{"formula": "MnNi6Zn", "sg": "P4/mmm", "case": "neutral Ni vacancy (site 1 of 2), 32-atom cell, from the pure elements", "xc": "PBEsol", "defect formation enthalpy ΔH_f [eV]": 1.7}
{"formula": "Nb3WS8", "sg": "Cm", "case": "neutral B interstitial, 36-atom cell, from the pure elements", "xc": "HSE06", "remark": "doubtful: it includes the strain energy of another functional's geometry", "defect formation enthalpy ΔH_f [eV]": 0.0}
{"formula": "Ga₃Zn₃V", "sg": "R-3m", "case": "neutral vacancy on the vanadium sublattice, pure-element reservoirs, 28-atom supercell", "xc": "MS-B86bl", "remark": "doubtful: it includes the strain energy of another functional's geometry", "defect formation enthalpy ΔH_f [eV]": 2.4}
{"formula": "Gd2ZnO4", "sg": "C2/m", "case": "neutral Gd vacancy (site 2 of 2), 28-atom cell, from the pure elements", "xc": "HSE06", "remark": "doubtful: it includes the strain energy of another functional's geometry", "defect formation enthalpy ΔH_f [eV]": 14.8}
{"formula": "InY₃O", "sg": "P6₃/mmc", "case": "neutral hydrogen in an interstitial position, pure-element reservoirs, 30-atom supercell", "xc": "HSE06", "remark": "doubtful: it includes the strain energy of another functional's geometry", "defect formation enthalpy ΔH_f [eV]": -1.0}
{"formula": "PdK₂F₆", "sg": "P-3m1", "case": "neutral palladium interstitial, pure-element reservoirs, 27-atom supercell", "xc": "AM05", "remark": "doubtful: it includes the strain energy of another functional's geometry", "defect formation enthalpy ΔH_f [eV]": 2.4}
{"formula": "Al₄Ga₃Ba", "sg": "P4/mmm", "case": "neutral vacancy on the gallium sublattice (8-fold site), pure-element reservoirs, 32-atom supercell", "xc": "PET-OMat-S (machine-learned potential)", "defect formation enthalpy ΔH_f [eV]": 0.6}
{"formula": "BaPd2Ge", "sg": "P63/mmc", "case": "neutral Pd vacancy, 32-atom cell, from the pure elements", "xc": "r2SCAN+SOC", "remark": "doubtful: it includes the strain energy of another functional's geometry", "defect formation enthalpy ΔH_f [eV]": 0.9}
{"formula": "Al₅ScN₆", "sg": "P-4m2", "case": "neutral vacancy on the nitrogen sublattice (site 2 of 3), pure-element reservoirs, 48-atom supercell", "xc": "PBEsol", "remark": "doubtful: the cell isn't fully relaxed", "defect formation enthalpy ΔH_f [eV]": 5.3}
{"formula": "ordered Hf₀.₅Ti₀.₅Si₂", "sg": "Pmma", "case": "neutral hydrogen in an interstitial position, pure-element reservoirs, 48-atom supercell", "xc": "HSE06", "remark": "doubtful: it includes the strain energy of another functional's geometry", "defect formation enthalpy ΔH_f [eV]": 1.2}
{"formula": "SnMnCa₂Se₄", "sg": "P2/m", "case": "neutral vacancy on the calcium sublattice (site 2 of 2), pure-element reservoirs, 32-atom supercell", "xc": "r2SCAN", "defect formation enthalpy ΔH_f [eV]": 4.7}
{"formula": "ordered RbAsS₀.₅Se₁.₅", "sg": "P1", "case": "neutral selenium on the sulfur site, pure-element reservoirs, 32-atom supercell", "xc": "LDA", "remark": "doubtful: it includes the strain energy of another functional's geometry", "defect formation enthalpy ΔH_f [eV]": 0.3}
{"formula": "GaEuGe", "sg": "P6₃/mmc", "case": "neutral europium interstitial, pure-element reservoirs, 36-atom supercell", "xc": "PBEsol", "defect formation enthalpy ΔH_f [eV]": 0.9}
{"formula": "IrMgNaH₆", "sg": "F-43m", "case": "neutral sodium on the magnesium site, pure-element reservoirs, 36-atom supercell", "xc": "PBEsol", "defect formation enthalpy ΔH_f [eV]": 2.5}
{"formula": "AlGa₂Rh₄Y", "sg": "R-3m", "case": "neutral vacancy on the yttrium sublattice, pure-element reservoirs, 32-atom supercell", "xc": "BEEF-vdW", "remark": "doubtful: it includes the strain energy of another functional's geometry", "defect formation enthalpy ΔH_f [eV]": 2.2}
{"formula": "LiFeTi2O6", "sg": "R3", "case": "neutral Li-on-Ti antisite (6-fold site), 40-atom cell, from the pure elements", "xc": "PBEsol", "remark": "not the ground state", "defect formation enthalpy ΔH_f [eV]": 5.9}